Computed values

PBEsol run on SrTiO₃ in its perovskite form, (110) film clamped to the lattice of CaRuO3, space group Imm2, pseudocubic axes a ≤ b, single domain at 0 K and fixed strain (remark: the same calculation in r2SCAN+rVV10 missed its lab check; functionals disagree over twofold along one direction; functionals disagree on whether it's polar; the cell is polar, so this may be a frozen ferroelectric's response; omits the quantum motion that keeps real SrTiO3 non-polar) finished: mean zero-frequency dielectric permittivity ε(0) = 308, static ε_r perpendicular to the film surface = 332, static ε_r (E ∥ a) = 398, static dielectric tensor component ε_bb = 401, c-axis static κ = 125